Computed values

## SnGeSi2O8 (C2)
PBE+D3(BJ) results
remark: doubtful: it includes the strain energy of another functional's geometry
mixing enthalpy with respect to C2221 SnSiO4 and C2221 GeSiO4: 0.040 meV per atom